Calculated properties

Crystal	Space group	System	Method	Remark	low-frequency dielectric constant	experimental value
monoclinic CsKH2S2	#6	+2% (100) biaxial strain, out-of-plane dimension fixed	PBEsol	-	12.3	-
tetragonal YNbSe4	#88	-	r2SCAN	doubtful	24.3	-
AuIrS2	R-3m	-	PBEsol	-	12.9	-
orthorhombic CdBe4S2Se3	#44	-1.5% [010] uniaxial strain	r2SCAN	-	8.6	-
Ca2SiSe5	Cm	-	r2SCAN	doubtful	13.8	-
orthorhombic Hf3GeO8	#47	-	r2SCAN	doubtful: two programs disagree under PBEsol	26.4	-
n = 3 Ruddlesden–Popper Sr4Ti3O10	-	-	r²SCAN+D3(BJ)	-	210.2	static permittivity 76 (ceramic, microwave frequency)
rhombohedral TiSi3C4	#160	-	PBEsol	-	15.1	-
orthorhombic Li2MgI4	#65	-	r²SCAN+D3(BJ)	-	10.5	-
trigonal BaSrAl2Ga2O8	#147	-0.5% biaxial strain parallel to (0001)	PBEsol	-	18.5	-
orthorhombic Ca2SnO4 (calcium orthostannate)	#55	3 GPa	PBEsol	-	11.9	-
cubic SrCaIn4O8	#216	constrained to the SrCaSc4O8 lattice	r2SCAN	-	8.5	-